DFT results

formula, symmetry, functional, result
InGaS3, R32, PET-MAD-S 1.6 (machine-learned potential), elastic constant C44 18.48 GPa
Mn2BiAs, P-6m2, WC, net moment 1.52 μB/atom